We ran r2SCAN+rVV10 on a single Si adatom on Cu(111) and found that its d$_{TS}$(ad–Cu), shortest, lowest-barrier hop is 2.23 angstrom, its vertical distance above the clean surface's outermost atom at the saddle of the minimum-barrier hop is 1.69 angstrom, its Bader charge in the transition state (TS) of the easiest hop is 0.32 e and its unsigned Hirshfeld spin moment of the adatom in the transition state for the easiest hop is 0.00 μ_B.